Q: What does DFT (r2SCAN) give for Al2Ga5As4Sb3 (R3m) (-1% isotropic strain within the (10-10) plane)?
A: The energy relative to the unstrained cell is 2.112 meV/atom and the mean in-plane stress, positive in tension is -1.368 GPa.

Task: estimate the DFT (r2SCAN) result for ordered Mg0.5Cd0.25Hg0.25Te (P3m1) (+2% isotropic strain within the (0001) plane).
Answer: energy relative to the unstrained cell 5.914 meV/atom and mean in-plane stress, positive in tension 1.342 GPa

Task: estimate the SevenNet-0+D3(BJ) (machine-learned potential) result for ordered AlP0.5As0.5 (P3m1) (+3% uniaxial deformation along [0001], cell otherwise fixed).
Answer: energy relative to the unstrained cell 8.799 meV/atom and uniaxial stress, positive in tension 4.349 GPa

Task: estimate the PET-OMat-S+D3(BJ) (machine-learned potential) result for LaAuSe2 (lanthanum gold selenide) (Pnnm) (-4.5% isotropic strain within the (010) plane).
Answer: energy relative to the unstrained cell 11.50 meV/atom and mean in-plane stress, positive in tension -1.570 GPa

Q: What does PET-OMAD-S (machine-learned potential) give for AlGa2N2P (P3m1) (+2% equibiaxial strain in (11-20), other strain components zero)?
A: The energy relative to the unstrained cell is 10.64 meV/atom and the mean in-plane stress, positive in tension is 5.936 GPa.

Task: estimate the DFT (r2SCAN) result for Mg2CdZnO4 (R3m) (+2% uniaxial strain along [0001]).
Answer: energy relative to the unstrained cell 3.445 meV/atom and uniaxial stress, positive in tension 5.531 GPa

Task: estimate the DFT-PBEsol result for intermetallic MgZrIrIn (F-43m) (+3% equibiaxial strain in (001), other strain components zero).
Answer: energy relative to the unstrained cell 25.88 meV/atom and mean in-plane stress, positive in tension 7.635 GPa

Task: estimate the DFT (LDA) result for CaGe4O9 (C2) (+1% equibiaxial strain in (010), other strain components zero).
Answer: energy relative to the unstrained cell 2.327 meV/atom and mean in-plane stress, positive in tension 3.135 GPa